* additional C atom in a-TiSi, in one cell, at the most stable site, with nearby atoms Si 1.88, Ti 2.10, Ti 2.12, Ti 2.12, Ti 2.15, Ti 2.17 Å away, without zero-point energy: r²SCAN (remark: not checked against measurements; a learned potential made the glass) solution energy at the most stable site (per atom, from diamond) -0.92 eV
* additional H atom in a-Ni50Zr50, mean of the supercells, without zero-point correction: r²SCAN (remark: this method missed its lab check on diffusion barriers; the glass itself settled at a site, which makes this unsure; a learned potential made the glass) solution energy at the most stable site (per atom, from H2 gas) -0.89 eV
* additional N atom in a-TiSi, in one cell, at the most stable site, with nearby atoms Si 1.84, Ti 2.01, Ti 2.05, Ti 2.13, Ti 2.18, Ti 2.51 Å away, without zero-point energy: RPBE on rescaled r2SCAN geometries (remark: not checked against measurements; a site's energy may be too low, if the glass itself settled; a learned potential made the glass) solution energy at the most stable site (per atom, from N2 gas) -1.35 eV
* an extra H atom in amorphous Mo2C, in one cell, at the most stable site, with nearby atoms Mo 1.97, Mo 2.01, Mo 2.07, Mo 2.07, Mo 2.08, Mo 2.14 Å away, without zero-point energy: r²SCAN (remark: not checked against measurements; a learned potential made the glass) solution energy at the most stable site (per atom, from H2 gas) -0.17 eV